When orthorhombic MgCuGa2 [Cmcm] is calculated with DFT-r2SCAN, the B0 is 85 GPa.
When orthorhombic Ca2Rh3 [Cmce] is calculated with DFT-r2SCAN, the mean atomic volume is 20.3 Å³ per atom.
When NaHg2F8 [C2/m] is calculated with r2SCAN+rVV10, the absolute local spin moment on Hg including SOC is 0.16 μ_B.
When FeIr5 [P2/m] is calculated with DFT-r2SCAN, the DOS at EF is 0.77 per eV per atom.